DFT results

NaIrSe₂ in P3̄m1, no. 164 by GAM (remark: doubtful) => static dielectric constant 14.7
LiAg₃I₄ in I4̄2m, no. 121, (001) plane strained biaxially by +3%, remaining dimensions unchanged by r²SCAN => static dielectric constant 6.6
Sr₂MgSb₂ in Cmc2₁, no. 36 by PBEsol (remark: doubtful) => static dielectric constant 16.3
CaCu₂Se₂ in P3̄m1, no. 164 by PBEsol (remark: doubtful) => static dielectric constant 15.2
Rb₂InAlS₄ in P2/m, no. 10 by PBEsol => static dielectric constant 12.7
La₄Te₂Se₂H₃F in Cm, no. 8 by PBEsol => static dielectric constant 14.5
Ca₂CO₄ in Pnma, no. 62, at the lattice parameters of Ca₂SiO₄ by PBEsol => static dielectric constant 18.6
potassium aluminate in I4̄2d, no. 122 by r2SCAN+D3(BJ) => static dielectric constant 7.6
10H-silicon carbide in P3m1, no. 156 by PBEsol => static dielectric constant 10.6 [measured: SiC (phase not stated): static permittivity 9.72 (300 K)]
Sr₂ZrPbO₆ in R3, no. 146 by PBEsol => static dielectric constant 37.5
barium hexafluoronickelate(IV) in R3̄m, no. 166 by r²SCAN => static dielectric constant 7.8
Ga4Al2P3As3 in P-4m2 by r2SCAN+D4 => static dielectric constant 11.3
Be₃HgTe₄ in P4̄3m, no. 215, (110) plane strained biaxially by +3%, remaining dimensions unchanged by LDA (remark: doubtful) => static dielectric constant 11.8
Ba2H3Br in P-3m1, on the lattice of Ba2H3I by r²SCAN => static dielectric constant 13.0
CsRb₂At₃ in P3̄m1, no. 164, under biaxial strain of +0.5% in the (0001) plane by PBEsol => static dielectric constant 5.6
In₂Al₂P₃As in R3m, no. 160, [0001] axis strained uniaxially by -1% by r²SCAN => static dielectric constant 11.2
KSrIrH₆ in F4̄3m, no. 216 by r²SCAN => static dielectric constant 7.5
SrCa₅Se₆ in C2/m, no. 12 by PBEsol => static dielectric constant 12.1
LiThNSe in R3̄m, no. 166 by r²SCAN => static dielectric constant 16.2
ScSbO₄ in P2/c, no. 13 by PBEsol => static dielectric constant 15.8
LiCu3O2 in P2 by PBEsol (remark: doubtful) => static dielectric constant 16.9
In₃Al₂P₅ in I4̄m2, no. 119, under biaxial strain of +1% in the (001) plane by PBEsol (remark: doubtful) => static dielectric constant 12.6
Si₂SeO₃ in C2, no. 5 by PBEsol => static dielectric constant 5.3
KGaSnS₄ in I4̄, no. 82, under biaxial strain of +1.5% in the (001) plane by r²SCAN => static dielectric constant 7.5
In₂GaAlP₄ in Cm, no. 8, under biaxial strain of -2.4% in the (100) plane by PBEsol (remark: doubtful) => static dielectric constant 12.5
CsLiGeF₆ in P312, no. 149 by PBEsol => static dielectric constant 5.6
K₂SnTeO₆ in R3, no. 146 by r²SCAN => static dielectric constant 7.1
SiCN₂ in Pmn2₁, no. 31, under biaxial strain of +2% in the (001) plane by PBEsol => static dielectric constant 8.6
Na2HgSiSe4 in I-42m by PBEsol => static dielectric constant 17.5
silicon disulfide in Fdd2, no. 43 by r²SCAN => static dielectric constant 5.6
BaSrO4 in Cmmm, +1% biaxial strain in the (100) plane, other dimensions held by PBEsol (remark: doubtful: two programs disagree under PBEsol) => static dielectric constant 25.1
Mg₄As₂O in I4/mmm, no. 139 by PBEsol => static dielectric constant 30.2